{"formula": "FeLaS₃", "sg": "R3m, No. 160", "xc": "DFT-PBE", "remark": "doubtful", "density of states N(E) averaged over approximately EF ± 0.4 eV [states/eV per atom]": 0.582}
{"formula": "MnVB₄", "sg": "Pmmm, No. 47", "xc": "DFT-PBE", "density of states N(E) averaged over approximately EF ± 0.4 eV [states/eV per atom]": 0.416, "highest spin magnetic moment among all atomic sites [Bohr magnetons]": 1.730}